Computed values

formula & system & method & remark & mean static permittivity & static permittivity along a & static permittivity along b & static permittivity along c \\
\hline
rutile TiO$_{2}$ with 2 Ti replaced by La and 2 O by F in a supercell of 8 formula units & lowest-energy ordering found, stress-free lattice, symmetry P1, ideal rutile axes chosen so that a ≤ b, single domain, mechanically clamped response at 0 K & r2SCAN+rVV10 with PBEsol's Born charges and ε∞ & this method missed its lab check; the rutile cell is partly reconstructed; undoped rutile TiO2 comes out much too soft & 33.8 & 26.8 & 27.5 & 47.0 \\